Simulation summary

Calculations on the V<sub>S</sub> defect in Sb<sub>2</sub>SeS<sub>2</sub> (Pnma, No. 62) (Wyckoff 4c, x = 0.36, y = 0.25, z = 0.77, in the chemical potential limit that most favors the defect) with r²SCAN+rVV10 with HSE06 band edges (remark: By its imaginary polar vibration the perfect crystal would distort at 0 K, and these numbers are for the undistorted form) yield a formation energy (E<sub>F</sub> = E<sub>g</sub>/2) of 0.44 eV.

Calculations on As vacancy in chalcopyrite MgSnAs2 (I-42d) (in the growth that favours it most) with r²SCAN+rVV10 with HSE06 band edges yield a formation energy (E<sub>F</sub> = E<sub>g</sub>/2) of 1.91 eV.

Calculations on the O<sub>N</sub> defect in ScWN<sub>3</sub> (R3c, No. 161) (host decomposition products as atomic reservoirs) with r²SCAN with HSE06 band edges yield a formation energy (E<sub>F</sub> = E<sub>g</sub>/2) of -0.44 eV.

With r²SCAN with HSE06 band edges, we obtain for the In<sub>Ag</sub> defect in AgInW<sub>2</sub>O<sub>8</sub> (P2/c, No. 13) (optimal growth conditions for forming the defect) (remark: further charges may be stable) a formation energy (E<sub>F</sub> = E<sub>g</sub>/2) of 0.72 eV.

Calculations on the V<sub>Sn</sub> defect in Ruddlesden–Popper Ba<sub>3</sub>Sn<sub>2</sub>O<sub>7</sub> (optimal growth conditions for forming the defect) with r²SCAN with HSE06 band edges yield a formation energy (E<sub>F</sub> = E<sub>g</sub>/2) of 5.40 eV.

With r²SCAN with HSE06 band edges, we obtain for the N<sub>O</sub> defect in Li<sub>3</sub>SbO<sub>4</sub> (P2/c, No. 13) (4g position, fractional coordinates 0.28, 0.4, 0.51, growth environment where the defect forms most readily) a formation energy (E<sub>F</sub> = E<sub>g</sub>/2) of 2.91 eV.

With r²SCAN with HSE06 band edges, we obtain for Ti on Ta's site in InTa(PO4)2(SO4) (Cc) (in the growth that favours it most) (remark: further charges may be stable) a formation energy (E<sub>F</sub> = E<sub>g</sub>/2) of 0.09 eV.

With r²SCAN with HSE06 band edges, we obtain for Cl on O's site in MgGa4O7 (C2/c) (site 8f at 0.1 0.24 0.61, in the growth that favours it most) a formation energy (E<sub>F</sub> = E<sub>g</sub>/2) of 0.12 eV.

With r²SCAN with HSE06 band edges, we obtain for the C<sub>O</sub> defect in AgCuO<sub>2</sub> (C2/m, No. 12) (host decomposition products as atomic reservoirs) a formation energy (E<sub>F</sub> = E<sub>g</sub>/2) of 7.30 eV.

With r²SCAN+rVV10 with HSE06 band edges, we obtain for F on Se's site in MgCdSe2 (P3m1) (site 1b at 1/3 2/3 0.11, in the growth that favours it most) (remark: further charges may be stable) a formation energy (E<sub>F</sub> = E<sub>g</sub>/2) of 1.44 eV.

Calculations on the Cl<sub>O</sub> defect in BaAl<sub>4</sub>O<sub>7</sub> (Pnma, No. 62) (Wyckoff 8d, x = 0.11, y = 0.61, z = 0.65, optimal growth conditions for forming this defect) with r²SCAN with HSE06 band edges (remark: further charges may be stable) yield a formation energy (E<sub>F</sub> = E<sub>g</sub>/2) of 0.10 eV.

Calculations on the V<sub>Cs</sub> defect in CsLiHgS<sub>2</sub> (Cmme, No. 67) (optimal growth conditions for forming the defect) with r²SCAN+rVV10 with HSE06 band edges (remark: further charges may be stable) yield a formation energy (E<sub>F</sub> = E<sub>g</sub>/2) of 0.68 eV.

With r²SCAN with HSE06 band edges, we obtain for the O<sub>F</sub> defect in Ba<sub>2</sub>Mg<sub>3</sub>F<sub>10</sub> (C2/m, No. 12) (most favourable growth environment for this defect, position 4i, (x, y, z) = (0.37, 0, 0.26)) a formation energy (E<sub>F</sub> = E<sub>g</sub>/2) of 1.32 eV.

With r²SCAN with HSE06 band edges, we obtain for Ge on Mg's site in MgGeO3 (Pbca) (site 8c at 0.15 0.12 0.16, in the growth that favours it most) (remark: further charges may be stable) a formation energy (E<sub>F</sub> = E<sub>g</sub>/2) of -0.07 eV.

Calculations on the S<sub>i</sub> defect in Ga<sub>2</sub>TeS<sub>2</sub> (I4<sub>1</sub>md, No. 109) (optimal growth conditions for forming the defect) with r²SCAN+rVV10 with HSE06 band edges yield a formation energy (E<sub>F</sub> = E<sub>g</sub>/2) of 1.18 eV.

Calculations on the H<sub>i</sub> defect in stibnite Sb<sub>2</sub>S<sub>3</sub> (optimal growth conditions for forming the defect) with r²SCAN+rVV10 with HSE06 band edges yield a formation energy (E<sub>F</sub> = E<sub>g</sub>/2) of 0.84 eV.

Calculations on the V<sub>Ag</sub> defect in Ag<sub>2</sub>CuPSe<sub>4</sub> (I-4, No. 82) (Wyckoff 2c, x = 0, y = 0.5, z = 0.25, in the chemical potential limit that most favors the defect) with r²SCAN with HSE06 band edges yield a formation energy (E<sub>F</sub> = E<sub>g</sub>/2) of -0.12 eV.

Calculations on the Sc<sub>Mg</sub> defect in Rb<sub>4</sub>Mg<sub>3</sub>H<sub>10</sub> (Cmce, No. 64) (Wyckoff site 8f, x = 0, y = 0.12, z = 0.84, chemical potentials fixed by the decomposition phases) with r²SCAN with HSE06 band edges yield a formation energy (E<sub>F</sub> = E<sub>g</sub>/2) of 0.67 eV.

With r²SCAN with HSE06 band edges, we obtain for the V<sub>Co</sub> defect in shandite Co<sub>3</sub>InSnS<sub>2</sub> (optimal growth conditions for forming the defect) (remark: further charges may be stable) a formation energy (E<sub>F</sub> = E<sub>g</sub>/2) of 1.07 eV.

With r²SCAN+rVV10 with HSE06 band edges, we obtain for the F<sub>Te</sub> defect in CuGaTeSe (Cc, No. 9) (optimal growth conditions for forming the defect) a formation energy (E<sub>F</sub> = E<sub>g</sub>/2) of 2.11 eV.

With r²SCAN with HSE06 band edges, we obtain for the V<sub>Ca</sub> defect in CaTiSiO<sub>5</sub> (C2/c, No. 15) (optimal growth conditions for forming the defect) a formation energy (E<sub>F</sub> = E<sub>g</sub>/2) of 1.66 eV.

With r²SCAN with HSE06 band edges, we obtain for the Li<sub>Zn</sub> defect in Zn<sub>2</sub>VN<sub>3</sub> (Cmc2<sub>1</sub>, No. 36) (host decomposition products as atomic reservoirs) a formation energy (E<sub>F</sub> = E<sub>g</sub>/2) of 1.09 eV.

Calculations on the H<sub>i</sub> defect in Au<sub>2</sub>O<sub>3</sub> (Fdd2, No. 43) (host decomposition products as atomic reservoirs) with r²SCAN with HSE06 band edges (remark: further charges may be stable) yield a formation energy (E<sub>F</sub> = E<sub>g</sub>/2) of 0.46 eV.

Calculations on the N<sub>Te</sub> defect in PbSnTe<sub>2</sub> (R3m, No. 160) (lattice site 3a (0 0 0.77), growth environment most favourable for its incorporation) with r²SCAN+rVV10 with HSE06 band edges yield a formation energy (E<sub>F</sub> = E<sub>g</sub>/2) of 2.41 eV.